Calculated properties

crystal	theory	electronic density of states near the Fermi level (within about 0.4 eV) [states/eV per atom]
Chevrel-type Mo6CdS8	PBEsol	0.471